Crystal & Space group & System & Functional & Remark & ε_eng at peak tensile stress [%] \\
\hline
nickel disilicide & Fm-3m & fluorite structure, uniaxial tension along [111], all other stress components relaxed & RPBE & not checked against measurements; in r2SCAN an instability sets in before the peak & 28.6 \\
dititanium nitride & P4_2/mnm & anti-rutile-type structure, in tension along [001], other stresses relaxed & RPBE & not checked against measurements & 27.5 \\
titania & I4_1/amd & anatase, [001] tension, other stress components zero & DFT-r2SCAN & not checked against measurements; in r2SCAN an instability sets in before the peak & 22.5 \\
molybdenum disulphide & P6_3/mmc & 2H polytype, [0001] uniaxial tension, all other stress components zero & optB88-vdW & not checked against measurements & 12.5 \\